Simulation summary

When the Rh-Pt compound RhPt5 in Cmmm is calculated with rMGGAC, the DOS within ~0.2 eV of EF is 1.761 states/eV per atom. We ran LDA on SnSi4Ge2C in Pm (+1% isotropic strain within the (001) plane) and found that its DOS within ~0.2 eV of EF is 0.109 states/eV per atom, its ΔE vs. the undeformed cell is 1.882 meV per atom and its mean in-plane normal stress in the tension-positive convention is 1.791 GPa. When the manganese germanide Mn3Ge in I4/mmm (+0.5% isotropic strain within the (100) plane) is calculated with EV93 (remark: not the ground state), the DOS within ~0.2 eV of EF is 0.549 states/eV per atom, the ⟨vF⟩ is 2.957 10⁵ m/s, the spin polarisation near the Fermi level is -30.45 % and the largest atomic spin magnetic moment is 2.021 μ_B. When unstrained Mn3Ge (D0_22, I4/mmm) is measured, the ordered moment is 1.9 μB (for Mn, 298 K, composition Mn3.4Ge, site II). When the calcium ruthenium lead oxide CaRuPb2O6 in R-3 is calculated with HSE06, the DOS within ~0.2 eV of EF is 0.186 states/eV per atom, the spin polarisation near the Fermi level is 99.90 % and the largest atomic spin magnetic moment is 1.538 μ_B. When the gold yttrium telluride AuYTe2 in R3m (fixed AgYTe2 cell) is calculated with HSE06+D3(BJ), the DOS within ~0.2 eV of EF is 0.018 states/eV per atom. We ran OFR2 on BSb in R-3m and found that its DOS within ~0.2 eV of EF is 0.047 states/eV per atom. We ran vdW-DF-cx on the Hf-Zr-Al compound HfZr2Al in P4/mmm and found that its DOS within ~0.2 eV of EF is 0.749 states/eV per atom. When Sn4SiGe5 in R3m (at 2 GPa) is calculated with r²SCAN, the DOS within ~0.2 eV of EF is 0.078 states/eV per atom. We ran MS2 on PtSi4C4Sn in P3m1 (+1.5% biaxial strain in the (11-20) plane, other dimensions held) and found that its DOS within ~0.2 eV of EF is 0.152 states/eV per atom. When CaCu2As2 in P-3m1 is calculated with MS2, the DOS within ~0.2 eV of EF is 0.539 states/eV per atom. When WCuAl in Imma is calculated with PBEsol, the DOS within ~0.2 eV of EF is 0.322 states/eV per atom, the isotropic shear modulus μ (Hill approximation) is 132.4 GPa, the Young's modulus (Voigt–Reuss–Hill average) is 330.4 GPa, the intraband plasma frequency ωp (isotropic average) is 3.238 eV, the mean ρ0 × λ over crystal directions is 21.64 10⁻¹⁶ Ω m² and the ν_VRH is 0.248. We ran WC on the Mn-Mo compound Mn3Mo in Immm (-2.4% isotropic strain within the (001) plane) and found that its DOS within ~0.2 eV of EF is 1.441 states/eV per atom, its ⟨vF⟩ is 2.313 10⁵ m/s, its spin polarisation near the Fermi level is 52.68 % and its largest atomic spin magnetic moment is 1.488 μ_B. We ran rSCAN on the titanium tantalum niobium nitride Ti2TaNbN4 in P3m1 and found that its DOS within ~0.2 eV of EF is 0.368 states/eV per atom. When the Co-Ni compound CoNi4 in Immm is calculated with HSE06, the DOS within ~0.2 eV of EF is 0.313 states/eV per atom, the spin polarisation near the Fermi level is -23.98 % and the largest atomic spin magnetic moment is 2.234 μ_B. We ran r2SCAN+D3(BJ) on the calcium lithium indium sulfide CaLi2InS4 in I-42m (fixed CaAg2InS4 cell) and found that its DOS within ~0.2 eV of EF is 0.912 states/eV per atom. We ran PBEsol on LaY3Sb2Se2 in Pm (-0.5% isotropic strain within the (100) plane) and found that its DOS within ~0.2 eV of EF is 0.411 states/eV per atom, its ΔE vs. the undeformed cell is 0.399 meV per atom and its mean in-plane normal stress in the tension-positive convention is -0.474 GPa. When Co2HfSi2 in I4/mmm (-3% biaxial strain in the (100) plane) is calculated with HSE06, the DOS within ~0.2 eV of EF is 0.283 states/eV per atom, the ΔE vs. the undeformed cell is 30.76 meV per atom and the mean in-plane normal stress in the tension-positive convention is -13.61 GPa. When the iridium nickel silicide IrNiSi in P42/mmc is calculated with GAM, the DOS within ~0.2 eV of EF is 0.425 states/eV per atom, the isotropic shear modulus μ (Hill approximation) is 89.30 GPa, the Young's modulus (Voigt–Reuss–Hill average) is 234.8 GPa, the C11 is 309.8 GPa, the C12 is 186.0 GPa and the C13 is 128.1 GPa. We ran HSE06 on TaW3C2N2 in P3m1 and found that its DOS within ~0.2 eV of EF is 0.263 states/eV per atom. We ran PBEsol+D3(BJ) on the strontium aluminum fluoride SrAlF6 in Fm-3m (under biaxial strain of +3.6% in the (001) plane, other dimensions fixed) and found that its DOS within ~0.2 eV of EF is 1.727 states/eV per atom, its ΔE vs. the undeformed cell is 16.48 meV per atom and its mean in-plane normal stress in the tension-positive convention is 3.900 GPa. We ran vdW-DF2 on the Ni-Bi compound NiBi2 in C2/m (+2.4% uniaxial strain parallel to [001]) and found that its DOS within ~0.2 eV of EF is 0.487 states/eV per atom. We ran LDA on the V-Cu compound V3Cu2 in I4/mmm (at p = 6 GPa) and found that its DOS within ~0.2 eV of EF is 0.694 states/eV per atom. When 2H-TaS2 in P63/mmc (under biaxial strain of +3% in the (0001) plane, other dimensions fixed) is calculated with rev-vdW-DF2, the DOS within ~0.2 eV of EF is 0.884 states/eV per atom, the ΔE vs. the undeformed cell is 28.29 meV per atom and the mean in-plane normal stress in the tension-positive convention is 7.497 GPa. We ran HSEsol on the calcium yttrium cobalt germanide CaYCo2Ge2 in P-3m1 and found that its DOS within ~0.2 eV of EF is 0.648 states/eV per atom, its isotropic shear modulus μ (Hill approximation) is 41.88 GPa, its Young's modulus (Voigt–Reuss–Hill average) is 109.1 GPa, its C11 is 177.3 GPa, its C12 is 82.25 GPa and its C13 is 68.79 GPa. We ran r2SCAN+rVV10 on CoMn in R-3m and found that its DOS within ~0.2 eV of EF is 1.532 states/eV per atom and its ⟨vF⟩ is 2.681 10⁵ m/s. We ran PBEsol+D3(BJ) on ordered CdS0.5Se0.5 in I41/amd (at p = 2 GPa) and found that its DOS within ~0.2 eV of EF is 0.242 states/eV per atom. We ran PBEsol on the lead beryllium sulfide Pb2BeS3 in Immm and found that its DOS within ~0.2 eV of EF is 0.129 states/eV per atom. We ran TM on the Zn-Ir compound Zn3Ir in I4/mmm and found that its DOS within ~0.2 eV of EF is 0.316 states/eV per atom and its ⟨vF⟩ is 6.601 10⁵ m/s. We ran rMS-RPBEl on Zr6C2N in P-31m and found that its DOS within ~0.2 eV of EF is 0.899 states/eV per atom. When the Sr-Au compound SrAu2 in Fd-3m is calculated with PBEsol, the DOS within ~0.2 eV of EF is 0.660 states/eV per atom, the intraband plasma frequency ωp (isotropic average) is 4.591 eV and the mean ρ0 × λ over crystal directions is 13.21 10⁻¹⁶ Ω m². When the strontium rhodium gallium nitride Sr2RhGaN in P4/mmm is calculated with PBEsol, the DOS within ~0.2 eV of EF is 0.585 states/eV per atom, the isotropic shear modulus μ (Hill approximation) is 30.87 GPa, the Young's modulus (Voigt–Reuss–Hill average) is 80.67 GPa, the C11 is 112.3 GPa, the C12 is 13.69 GPa and the C13 is 40.99 GPa. When D022 TaPd3 in I4/mmm is calculated with LDA, the DOS within ~0.2 eV of EF is 0.367 states/eV per atom and the ⟨vF⟩ is 5.214 10⁵ m/s.